DFT results

WC predicts that AgCuIn4 (space group I422) (remark: doubtful: the k-mesh, or the interpolation on it, may be too coarse) has a density of states within about 0.2 eV of the Fermi energy of 0.388 states/eV per atom.
DFT-PBE gives BiVAs2Cl2 (space group Pm) (using the LuVAs2Cl2 cell parameters) a density of states within about 0.2 eV of the Fermi energy of 0.527 states/eV per atom, a spin polarization P close to the Fermi level of 23.99 % and a maximum local spin moment of 2.197 μB.
DFT (LDA) predicts that HfTi3C3N (space group R3m) ((0001) in-plane biaxial strain of -0.5%) has a density of states within about 0.2 eV of the Fermi energy of 0.180 states/eV per atom.
optB88-vdW predicts that CoNi6Cu (space group P4/mmm) has a density of states within about 0.2 eV of the Fermi energy of 1.175 states/eV per atom, a spin polarization P close to the Fermi level of -71.33 % and a maximum local spin moment of 1.667 μB.